Calculated properties

the study of a defect (r2SCAN, along one configuration coordinate) gives Ba on Y's site in tetragonal YOF in P4/nmm a width of the defect's emission band at half its height, at 300 K of 0.78 eV and a defect's Huang-Rhys factor of 30.6.
the study of a defect (r2SCAN+rVV10, against HSE06's band edges) gives the point defect Na_i in BiSb7Te12 in C2/m a defect's formation energy in mid-gap, under the growth that favours it of 0.72 eV and an interstitial's formation energy in mid-gap, from its element of -0.99 eV.